Within RPBE, Rh (Fm-3m) (under uniaxial compression along [110], all other stress components relaxed) (remark: not checked against measurements; in r2SCAN an instability sets in before the peak) is found to have a theoretical compressive strength at the first true-stress peak of 113.3 GPa and an engineering compression strain ε_peak corresponding to the peak stress of 17.5 %.

As1 In1 (F-43m) (under uniaxial compression along [111], all other stress components relaxed) was studied in HSE06 on r2SCAN geometries (remark: not checked against measurements; in r2SCAN an instability sets in before the peak), where its compressive σ_ideal (est. at r2SCAN ε_peak) equals 15.0 GPa.

As1 B1 (F-43m) (under uniaxial compression along [110], all other stress components relaxed) was studied in PBEsol (remark: not checked against measurements), where its theoretical compressive strength at the first true-stress peak equals 68.9 GPa and its engineering compression strain ε_peak corresponding to the peak stress equals 18 %.

Ga1 Sb1 (F-43m) (under uniaxial compression along [110], all other stress components relaxed) was studied in HSE06 on r2SCAN geometries (remark: not checked against measurements; a rough estimate, from a coarse k-mesh), where its compressive σ_ideal (est. at r2SCAN ε_peak) equals 16.4 GPa.